1. tetragonal strontium titanium oxide, titanium-site ruthenium, charge -1, spin 1/2, about C4h symmetry, nucleus: Ru with 6 O at 1.99 to 2.03 Å, part of the defect and with the most spin: PBEsol on HSE06 geometries (remark: not checked against measurements; some of the distortion may be the host's own) ¹⁰¹Ru NQCC (eQV_zz/h) -124 MHz